Computed values

With DFT (PBEsol), we obtain for Fe$_{2}$Ru$_{3}$Ni$_{3}$ in #47 (+2.4% uniaxial strain along [010]) a N(E) within ~0.2 eV of E$_{F}$ of 1.116 states/eV per atom, a spin polarization P close to the Fermi level of 2.20 %, a largest local spin magnetic moment μ$_{spin}$ of 2.367 μ_B, an E$_{strain}$ of 4.912 meV atom⁻¹ and an applied uniaxial stress (σ > 0 for tension) of 5.525 GPa. Calculations on CaGa$_{2}$ZrO$_{6}$ in #121 (at 5 GPa) with GLLB-SC yield a computed energy gap of 5.6 eV. Calculations on Pb₄SSeTe₂ in Pm with PET-OMat-S (machine-learned potential) (remark: doubtful: it includes the strain energy of another functional's geometry) yield a formation energy from the elements of -0.5 eV per atom. Calculations on CdZnS$_{2}$ in #115 with PBE+D2 yield a computed energy gap of 1.4 eV. Calculations on Li$_{2}$RhGa in #216 (-3% biaxial strain in the (001) plane) with PET-OMat-S (machine-learned potential) yield an E$_{strain}$ of 5.359 meV atom⁻¹ and a mean in-plane stress σ$_{∥}$ (positive = tensile) of -1.990 GPa. With r2SCAN+rVV10, we obtain for Co$_{10}$Rh$_{5}$Ni in #6 (remark: doubtful: it includes the strain energy of another functional's geometry) a formation energy from the elements of 0.0 eV per atom. With DFT (PBE), we obtain for Al2NP in P3m1 (-1.2% uniaxial strain along [1-100]) (remark: doubtful: the k-mesh, or the interpolation on it, may be too coarse; without LO-TO splitting) an ω$_{max}$(Γ) of 629 1/cm. With DFT (PBEsol), we obtain for Mg$_{3}$Se$_{2}$Te in #186 a volume per atom of 28 Å³/atom. With HSE06@PBE, we obtain for Sb$_{2}$STe$_{2}$ in #8 a computed energy gap of 0.5 eV. With HSE06 hybrid DFT, we obtain for rutile (TiO$_{2}$) a computed energy gap of 3.4 eV. In the lab, it shows a band gap of 3.03 eV (rutile, bulk). Calculations on CoPd2Fe in P4/mmm with PET-OMat-S (machine-learned potential) yield an elastic stiffness coefficient c$_{44}$ of 102.9 GPa, a VRH Poisson's ratio of 0.283, a longitudinal acoustic velocity (polycrystalline average) of 5.052 km/s, a polycrystalline transverse sound velocity of 2.779 km/s and a θ$_{D}$ from elastic constants of 386.8 K. Calculations on HfZrN in #65 with r2SCAN meta-GGA yield a min. optical phonon freq. at Γ (imag. as negative) of 28.81 1/cm. With DFT (PBE), we obtain for InGa$_{3}$Al$_{2}$N$_{6}$ in #8 a volume per atom of 12 Å³/atom. Calculations on AgAuTe in #63 with optB88-vdW (remark: doubtful: it relaxed to a cell whose proportions differ from the given one's by over 8%; without LO-TO splitting) yield an ω$_{max}$(Γ) of 174 1/cm. Calculations on Ba3ZrTi2O9 in P4mm (+1% uniaxial strain along [100]) with DFT (PBEsol) yield a volume per atom of 13 Å³/atom. Calculations on GaN in P63/mmc with rev-vdW-DF2 yield an electron band mass of 0.20 mₑ. In experiments on GaN (wurtzite, P63mc), the electron mass is 0.2 m_e (300 K).